ScAg3As2O7N (P1, No. 1), middle pair by r2SCAN+rVV10 (remark: doubtful: it includes the strain energy of another functional's geometry) -> pair association energy (negative favors association) -0.443 eV
Ba2Cu3O5 (C2/m, No. 12), Li_Cu defect (4-fold site), 1 in 15 by DFT (PBEsol) -> substitution energy E_sub -1.33 eV
Hg2Zn6S5Se3 (R3m, No. 160), As_Se defect (site 1 of 3), 1 in 9 by HSE06 hybrid DFT (remark: doubtful) -> net μ_spin per cell 0.000 Bohr magnetons, largest local magnetic moment (spin contribution) 0.063 Bohr magnetons
Ir2NiGe4(110) (C2/m, No. 12), 10.1 Å film by DFT (PBEsol) -> calculated E_gap 0.00 eV